Calculated properties

An O atom (in H2O; bonded to 2 H, and to Ga of the surface; donating an H bond to O) of reacted H2O2 (split into H2O (on Ga) and O (on As and Ga)) on bare GaAs(110) (coverage 0.74 per nm²) was studied in HSE06 ΔSCF on r2SCAN+rVV10 geometries (remark: not checked against measurements; other products may be lower), where its ΔBE(O 1s) vs. O bonded to H and O in H$_{2}$O$_{2}$(g) equals -2.43 eV.
Within HSE06 ΔSCF on r2SCAN+rVV10 geometries, an O atom (bonded to 2 H, and to Zr of the surface; donating an H bond to O) of intact adsorbed H2O on bare monoclinic ZrO2(-111) (coverage 0.75 per nm²) (remark: not checked against measurements; at best metastable, as a reacted form is lower) is found to have an E$_{B}$(O 1s) − E$_{B}$(O 1s of O bonded to 2 H in gas-phase H$_{2}$O) of -1.69 eV.
An O atom (neighbours Ga at 1.85 Å (which has 4 O), Ga at 1.92 Å (4 O), Ga at 2.06 Å (4 O); 2.32 Å from the defect) at an O vacancy holding one H (charge +1; as H on metal; the missing O was bonded to 3 Ga and 1 Zn; nearest metals Ga at 1.8 Å, Ga at 2.0 Å, Ga at 2.4 Å, Zn at 2.6 Å and Ga at 3.6 Å) in a-In–Ga–Zn–O with cation ratio In:Ga:Zn = 1:4:1 was studied in HSE06 ΔSCF on r2SCAN geometries (remark: not checked against measurements; a learned potential made the glass; without the cell's charged background, about 0.2 eV higher per unit of positive charge), where its O 1s chemical shift in binding energy, referenced to the average of all O sites in the defect-free film equals 0.69 eV.
Within HSE06 ΔSCF on r2SCAN geometries, an O atom (neighbours Ga at 1.93 Å (which has 4 O), In at 2.11 Å (5 O), In at 2.21 Å (6 O), In at 2.24 Å (6 O)) in amorphous indium gallium oxide with an atomic In:Ga ratio of 3:1 (defect-free, quenched sample 5) (remark: not checked against measurements; a learned potential made the glass) is found to have an O 1s chemical shift in binding energy, referenced to the average of all O sites in the defect-free film of 0.77 eV.
An O atom (of a hydroxyl; neighbours Ga at 1.87 Å (which has 4 O), Zn at 2.28 Å (3 O), In at 2.41 Å (6 O); H at 0.973 Å; 0.97 Å from the defect) at interstitial H (charge -1; as a hydroxyl; nearest metals Zn at 2.2 Å, Ga at 2.2 Å, In at 2.7 Å, Zn at 2.8 Å and Ga at 3.1 Å) in a-In–Ga–Zn–O with cation ratio In:Ga:Zn = 1:2:1 was studied in LAK ΔSCF on r2SCAN geometries (remark: a learned potential made the glass; metals trap two of the electrons, and in HSE06 such forms are almost never as stable as charge +1; without the cell's charged background, about 0.2 eV higher per unit of positive charge), where its O 1s chemical shift in binding energy, referenced to the average of all O sites in the defect-free film equals 1.35 eV.
An O atom (bonded to 1 Si at 1.70 Å and 2 Al at 1.85 to 1.94 Å; 4.7 Å from the defect's centre; 0.8 Å into the amorphous Al2O3 from the interface) at an O vacancy (charge +2; 2.6 Å into the amorphous Al2O3 from the interface) in a stack of a-Al$_{2}$O$_{3}$/a-SiO$_{2}$ stack was studied in PBEsol ΔSCF on HSE06 geometries (remark: atoms' shifts narrowly missed their lab check; one small model of the interface), where its O 1s chemical shift relative to the same atom in the absence of the defect equals 2.68 eV, its contribution of initial-state effects to the oxygen 1s XPS shift compared with the same atom without the defect equals 2.78 eV and its O 1s ΔBE, final-state part (with defect minus without, same atom) equals -0.10 eV.
An O atom (bonded to C, and to Hf of the surface) of intact adsorbed RuCpEt(CO)2 on hydroxyl-covered monoclinic HfO$_{2}$($\bar{1}$11) with OH densities of 2.3 nm⁻² (terminal) and 2.3 nm⁻² (bridging) (coverage 0.76 per nm²) was studied in r2SCAN ΔSCF on r2SCAN+rVV10 geometries (remark: not checked against measurements), where its core-level O 1s binding-energy shift (relative to O bonded to C in gaseous RuCpEt(CO)2) equals -0.08 eV, its initial-state part of the O 1s shift (relative to O bonded to C in gaseous RuCpEt(CO)2) equals 1.05 eV and its final-state (screening) part of the O 1s shift (relative to O bonded to C in gaseous RuCpEt(CO)2) equals -1.13 eV.
An O atom (of a hydroxyl; neighbours In at 2.09 Å (which has 6 O), Ga at 2.15 Å (5 O), In at 2.29 Å (6 O); H at 0.978 Å; 0.98 Å from the defect) at interstitial H (charge +1; as a hydroxyl; nearest metals Ga at 2.5 Å, In at 2.6 Å, Ga at 2.7 Å, In at 2.9 Å and Ga at 2.9 Å) in a-In–Ga–Zn–O with cation ratio In:Ga:Zn = 2:3:1 was studied in HSE06 ΔSCF on r2SCAN geometries (remark: a learned potential made the glass; without the cell's charged background, about 0.2 eV higher per unit of positive charge), where its O 1s chemical shift in binding energy, referenced to the average of all O sites in the defect-free film equals 1.50 eV.